Computed values

Crystal  Space group  System  Theory  Remark  E_f [eV atom⁻¹]
Ti₆TaNb  No. 11  2:2 superlattice  r2SCAN meta-GGA  -  0.06
Y₂CdAg  No. 225  -  DFT (PBEsol)  -  -0.34
In₃Ga₃As₂Sb₄  No. 21  2:2 superlattice  HSE06 hybrid DFT  -  0.03
MgGeSb2  I-42d  -  SG4  -  0.02
Ir₄GaSn₂Pb  No. 187  1:1 superlattice  r2SCAN meta-GGA  -  -0.13
Mn₂Co₄AlGe  No. 129  2:2 superlattice  DFT (PBEsol)  -  -0.33
MgSnSi₂O₆  -  2D form  rev-vdW-DF2  -  -2.47
TiCo2Cu  P4/mmm  -  RPA@PBEsol  doubtful: it includes the strain energy of another functional's geometry  -0.13
Sr₂Y₂CuAgSeSTe₄  No. 8  2:2 superlattice  DFT (PBEsol)  -  -1.35
HfGe2  Cmcm  -  BLYP  doubtful: it includes the strain energy of another functional's geometry  -0.22
Sc2AgCu  Cmcm  -  DFT-LDA  doubtful: it includes the strain energy of another functional's geometry  -0.24
BaCaZn2Bi2H2  Pm  1 + 1 superlattice  HSE06 hybrid DFT  -  -0.57
IrPtSi₂  No. 26  3:3 superlattice  r2SCAN meta-GGA  -  -0.76
CoCu₃  No. 139  -  DFT (PBEsol)  -  0.18
MoIrCo2  Ama2  -  DFT-LDA  doubtful: it includes the strain energy of another functional's geometry  -0.18
V₃Mo₃Sn₂  No. 155  1:1 superlattice  DFT (PBEsol)  -  -0.13